DFT results

We ran HSE06-D3(BJ)//r2SCAN+rVV10 on the reaction MoF6 → MoF5* + F* (with one of the surface's OH pulled off it and onto the Mo, so that the unit has no bond to the surface) on a-MoO3 with 4.1 OH/nm² (Mo native oxide model) (slab cell with a surface area of 1.46 nm²) (remark: not checked against measurements; a product has no bond to the surface, and might desorb; one patch of a glass that a learned potential made) and found that its reaction energy (from the separated reactants to the adsorbed products) is -0.66 eV.